Calculations on the B–vacancy complex (BSi–VC) in 4H-SiC (space group P6₃mc) (at the h site of C and the k site of Si, spin moment 1 μB in charge state 0 and 0 μB in charge state -1) with HISS yield a mass-weighted atomic displacement between the relaxed 0 and -1 charge states of 1.77 amu^½ Å and a largest shift in atomic position between the relaxed 0 and -1 charge states of 0.23 Å. Calculations on the aqueous half-reaction [MoF2(OH)2(H2O)2] + e⁻ ⇌ [MoF2(OH)2(H2O)2]⁻ with ωB97M-V/SMD//B3LYP-D4 with no outer waters and a literature proton hydration energy (remark: this method missed its lab check; the method's mean absolute error on like measurements is 0.49 V) yield a standard electrode potential vs SHE of -0.68 V. With transition-state theory on r2SCAN+rVV10, we obtain for the reaction [C5H7O2]* + HfCl4 → Cl* + [C5H7O2]HfCl3* at a full inhibitor layer of acetylacetone (enol) (bound by Hacac → C5H7O2* + ½ H2; 2.7 per nm²) on Co(0001) (clean surface) (A = 1.47 nm², P = 10 Pa) (remark: not checked against measurements; from a constrained structure, not a true saddle; the product can fall back, so it assumes a further step that takes 1 s; with estimated vibrations) a log10 of the net rate per site in s⁻¹ at 150 °C, ignoring competing reactions of -0.2, a log10 of the net rate per site in s⁻¹ at 250 °C, ignoring competing reactions of -2.5 and a log10 of the net rate per site in s⁻¹ at 350 °C, ignoring competing reactions of -4.1. Calculations on the reactant complex of the gas-phase reaction MoOCl4 + cyclo[OSiH2OSiH2OSiH2OSiH2] → MoO(OSiH2OSiH2OSiH2OSiH2Cl)Cl3 (singlet; second reactant: a molecular model of a siloxane ring of four Si; surface modeled: silica) with ωB97M-V//ωB97X-D3(BJ) (remark: not checked against measurements) yield an enthalpy change from the free reactants at 298 K of -40.7 kJ mol⁻¹. Calculations on cyclo[CH(SiCl₂)CHCHCHCH] adsorbed on δ-phase Ni₂Si(100) with Ni termination (axes b < a < c) with optB88-vdW//rev-vdW-DF2 (remark: the same calculation in rev-vdW-DF2 missed its lab check) yield a ΔE_form (ref. HCl(g), SiH₄(g), CH₄(g), H₂(g)) of 1.38 eV. Calculations on the elementary step CH₄* + * → CH₃* + H* on Rh(111) with RPBE//rev-vdW-DF2 (remark: the reactant is unbound in this method, so this means little) yield an activation energy from the adsorbed reactant of 0.92 eV. With DFT-PBEsol, we obtain for interstitial F at the Si-terminated CoSi₂(111)/N-terminated WC-type TaN(0001) coincidence interface (A = 0.86 nm² per solute, coincidence lattice of 7:12 surface meshes, azimuthal rotation 10.9°, TaN strained by -2.2% and -2.2%) (remark: the same calculation in r2SCAN missed its lab check; an idealized interface, with no sites tried inside the TaN; a lower structure may exist; the clean interface may be only metastable; the fracture surfaces are metastable; the conductor would break within itself first) a Rice-Wang strengthening energy per solute atom (positive = strengthening, negative = embrittling), solute remaining on the TaN surface of -2.93 eV. Calculations on an O atom (bonded to 2 In, 1 Ga and 1 Zn at 1.90 to 2.28 Å) in a-InGaZnO₄ cooled at a rate of 270 × 10¹² K/s (defect-free quenched configuration #7) with r2SCAN with semicore states (remark: such values missed their lab check; a learned potential made the glass; the sign means little, as η is near 1) yield a ¹⁷O quadrupolar coupling constant C_Q of 1.98 MHz. Calculations on (dimethylamino)trimethylsilane adsorbed on amorphous Si₃N₄ slab terminated by F (4.3 per nm²) and NH (4.3 per nm²) (1.16 nm² surface unit cell) with r2SCAN+rVV10 (remark: one patch of a glass that a learned potential made; the slab has a lower form) yield a nearest-neighbor distance from the molecule's N to surface H of 2.03 Å and a Bader charge of the adsorbate of 0.05 e. Calculations on Ga in place of one Ni atom 0.5 Å below the Ni/Si-terminated NiSi(111) surface (axes b < a < c) with BEEF-vdW on rescaled rev-vdW-DF2 geometries (remark: the same calculation in rev-vdW-DF2 missed its lab check on pure metals; a host atom moved far off its site) yield a ΔE for host + GaH₃(g) → host with Ga replacing one Ni + 3/2 H₂(g) + Ni(s, ferromagnetic) of -0.89 eV and a segregation energy relative to the equivalent site 4.0 Å below the surface (negative if this site is favored) of -1.83 eV. With DFT-r2SCAN, we obtain for La_Ta substitutional defect in amorphous Ta₄N₅ (avg. over sites) (remark: not checked against measurements; a learned potential made the glass; sites were chosen for an easy hop of the host's atom) a hopping barrier to a neighbouring vacant Ta site of 1.19 eV. With RPBE + dilute-defect thermodynamics with r2SCAN vibrations, we obtain for a Ni antisite on the Al site (NiAl) in Al3 Ni2 (space group P-3m1) (site symmetry 3m., multiplicity 2) (remark: not checked against measurements) a lg c_d at thermal equilibrium, 400 °C, stoichiometric material, c_d per lattice site of -15.9, a log10 of the equilibrium defect site fraction (per lattice site) at 400 °C, 0.2 at.% Al excess of -17.4 and a log10 of the equilibrium defect site fraction (per lattice site) at 400 °C, 0.2 at.% Ni excess of -13.5.